Calculations on NbMo4N4 (I4/m, tetragonal) with r2SCAN+SOC yield a formation energy per atom of -0.50 eV atom⁻¹.